Within DFT (PBEsol), MoC(110) surface [F-43m, cubic] (8.2-Å-thick slab) is found to have a mean density of states in a window of roughly ±0.2 eV centred on E$_F$ of 0.611 states/eV per atom.
Within DFT (PBE), the (100) surface of PdNiSi2 [P21] (9.1 Å film) is found to have a mean density of states in a window of roughly ±0.2 eV centred on E$_F$ of 0.380 states/eV per atom.
A film with its surfaces parallel to the (110) planes of HfC (≈10 Å thick, Hf → Ti substitution at the outermost Hf sites) was studied in DFT (PBEsol), where its mean density of states in a window of roughly ±0.2 eV centred on E$_F$ equals 0.312 states/eV per atom.
The (110) surface of purple plague (AuAl2) [Fm-3m] (10.7 Å film) was studied in DFT-LDA (remark: doubtful), where its mean density of states in a window of roughly ±0.2 eV centred on E$_F$ equals 0.349 states/eV per atom.